As2Se3 (amorphous), reaction As-Se + H2 → As-H + H-Se of one molecule with one As-Se bond, at one 2.67 Å bond picked for a low transition state, with the attacked As bonded to 3 Se, and the leaving Se to 2 As at an angle of 108° to the bond | PBE0-D3(BJ) on r2SCAN+rVV10 geometries (remark: barely checked against measurements; a learned potential made the glass; probably about 0.2 eV too low, to judge by coupled cluster on molecules) | transition-state energy (relative to the free gas and the empty glass): 1.10 eV | activation barrier (from the molecule's lowest state beside the bond): 0.90 eV
Si40C44H60 model of a-SiC:H at 42 at% H, reaction Si-C + H2S → Si-SH + H-C of one molecule with one Si-C bond, at one 1.89 Å bond picked for a low product, with the attacked Si bonded to 4 C, and the leaving C to 1 H and 3 Si at angles of 84°, 113° and 116° to the bond | PBE0-D3(BJ) on r2SCAN+rVV10 geometries (remark: barely checked against measurements; the glass is a bond-switching model; probably about 0.2 eV too low, to judge by coupled cluster on molecules; the highest of 2 saddles) | transition-state energy (relative to the free gas and the empty glass): 1.79 eV | activation barrier (from the molecule's lowest state beside the bond): 1.79 eV
amorphous HfSiO4, reaction Hf-O + CH3OH → Hf-OCH3 + H-O of one molecule with one Hf-O bond, at one 2 Å bond picked for a low transition state, with the attacked Hf bonded to 6 O, and the leaving O to 1 Si and 1 Hf at an angle of 164° to the bond | r2SCAN on r2SCAN+rVV10 geometries (remark: barely checked against measurements; a learned potential made the glass; other bonds change too; probably about 0.2 eV too low, to judge by coupled cluster on molecules; the search is unsure in glasses with a metal) | transition-state energy (relative to the free gas and the empty glass): -0.22 eV
porous organosilica glass (SiCOH) with Me/Si = 2/3 (simulation cell: Si27C18O45H54), reaction Si-O + H2S → Si-SH + H-O of one molecule with one Si-O bond, at one 1.61 Å bond picked as typical, with the attacked Si bonded to 4 O, and the leaving O to 2 Si at an angle of 149° to the bond | PBE0-D3(BJ) on r2SCAN+rVV10 geometries (remark: barely checked against measurements; the glass is a bond-switching model; probably about 0.2 eV too low, to judge by coupled cluster on molecules) | transition-state energy (relative to the free gas and the empty glass): 1.84 eV | activation barrier (from the molecule's lowest state beside the bond): 2.29 eV
GeSe2 (amorphous), reaction Se-Se + CH3OH → Se-OCH3 + H-Se of one molecule with one Se-Se bond, at one 2.35 Å bond picked as typical, with the attacked Se bonded to 1 Se and 1 Ge, and the leaving Se to 1 Se and 1 Ge at an angle of 97° to the bond | PBE0-D3(BJ) on r2SCAN+rVV10 geometries (remark: barely checked against measurements; a learned potential made the glass; probably about 0.2 eV too low, to judge by coupled cluster on molecules; includes a lasting rearrangement of the glass) | transition-state energy (relative to the free gas and the empty glass): 2.11 eV
amorphous SiOₓ with x = 1.75 (modelled as Si40O70), reaction Si-Si + HBr → Si-Br + H-Si of one molecule with one Si-Si bond, at one 2.3 Å bond picked for a low product, with the attacked Si bonded to 3 O and 1 Si, and the leaving Si to 3 O and 1 Si at angles of 110°, 110° and 111° to the bond | r2SCAN on r2SCAN+rVV10 geometries (remark: barely checked against measurements; the glass is a bond-switching model; other bonds change too; probably about 0.2 eV too low, to judge by coupled cluster on molecules) | transition-state energy (relative to the free gas and the empty glass): 2.66 eV | activation barrier (from the molecule's lowest state beside the bond): 1.20 eV
Ta2O5 (amorphous), reaction Ta-O + CH3OH → Ta-OCH3 + H-O of one molecule with one Ta-O bond, at one 2.11 Å bond picked as typical, with the attacked Ta bonded to 6 O, and the leaving O to 3 Ta at angles of 104° and 127° to the bond | r2SCAN on r2SCAN+rVV10 geometries (remark: barely checked against measurements; a learned potential made the glass; other bonds change too; probably about 0.2 eV too low, to judge by coupled cluster on molecules; the search is unsure in glasses with a metal; the attacked bond doesn't fully break; includes a lasting rearrangement of the glass) | transition-state energy (relative to the free gas and the empty glass): 2.63 eV
Y2Si2O7 (amorphous), reaction Si-O + HF → Si-F + H-O of one molecule with one Si-O bond, mean over 2 typical bonds | r2SCAN+rVV10 (remark: barely checked against measurements; a learned potential made the glass; probably about 0.2 eV too low, to judge by coupled cluster on molecules; the search is unsure in glasses with a metal; many such bonds gave no path; at some sites a higher saddle may lie on the way; at some sites the H passes by way of another atom) | transition-state energy (relative to the free gas and the empty glass): 1.22 eV
amorphous GeSe, reaction Ge-Ge + H2S → Ge-SH + H-Ge of one molecule with one Ge-Ge bond, at one 2.72 Å bond picked as typical, with the attacked Ge bonded to 2 Se and 1 Ge, and the leaving Ge to 2 Se and 2 Ge at angles of 114°, 115° and 127° to the bond | PBE0-D3(BJ) on r2SCAN+rVV10 geometries (remark: barely checked against measurements; a learned potential made the glass; probably about 0.2 eV too low, to judge by coupled cluster on molecules; includes a lasting rearrangement of the glass) | transition-state energy (relative to the free gas and the empty glass): 1.29 eV
α-quartz SiO2(0001) at an F density of 9.7 per nm², etch step (*O)2SiF2 + Cl(g) → (*O)SiClF2 + *O• (Cl• breaking the Si-O back bond, from the Si side), 1.44 nm² cell | r2SCAN+rVV10 (remark: this method missed its lab check on barriers; semilocal DFT tends to lower or remove radicals' barriers; without the halogen atom's spin-orbit coupling) | transition-state energy (relative to the separated reactants): 1.21 eV
GeS2 (amorphous), reaction Ge-S + HBr → Ge-Br + H-S of one molecule with one Ge-S bond, at one 2.21 Å bond picked for a low transition state, with the attacked Ge bonded to 4 S, and the leaving S to 2 Ge at an angle of 99° to the bond | PBE0-D3(BJ) on r2SCAN+rVV10 geometries (remark: barely checked against measurements; a learned potential made the glass; probably about 0.2 eV too low, to judge by coupled cluster on molecules; the attacked bond doesn't fully break) | transition-state energy (relative to the free gas and the empty glass): 0.03 eV | activation barrier (from the molecule's lowest state beside the bond): 0.54 eV
Si0.5Ge0.5(100)-(2×1), with one Cl on each dimer atom, etch step Cl(g) → Cl (on the site's own Si), with the surface's Ge-Si parted (the first reaction of Cl• near the Si-Si back bond of (*Ge)(*Si)SiCl2; once the site has reacted with 1 Cl2), 1.22 nm² cell | RPBE//r2SCAN+rVV10 (remark: r2SCAN+rVV10 missed its lab check on barriers; another bond may react more easily; includes the strain of a crowded layer; one random arrangement of the alloy; semilocal DFT tends to lower or remove radicals' barriers; the etchant has already bound at the start; the saddle may be that of another motion; without the halogen atom's spin-orbit coupling) | transition-state energy (relative to the separated reactants): -0.38 eV